compound; space group; method; NN Y–Ru separation [Å]; NN Y–Pt separation [Å]
Y8Ru3Pt2; Cmmm; r2SCAN; 2.91; 2.98